Measurements on CaF2 (fluorite, Fm-3m) find a surface energy of 0.45 J/m² (controlled cleavage). With r²SCAN, we obtain for the (001) facet of cotunnite-type CaF2 a surface formation energy of 0.66 J/m2.